Computed values

DFT (r2SCAN) predicts that Pd_Ta in orthorhombic lanthanum orthotantalate (with 12.5% palladium) (remark: doubtful: the cells may be in different spin or electronic states, so their differences needn't come from the stated change) has a maximum local spin moment of 0.551 Bohr magnetons.